DFT results

According to PBEsol, CsRbPbCd2Se4 in Cm (remark: doubtful) has a hole effective mass mh* harmonically averaged over directions of 1.065 m0.
At the rVV10 level, a sheet of ReTe2 in P-1 (layer number N = 1) shows a hole effective mass mh* harmonically averaged over directions of 1.022 m0.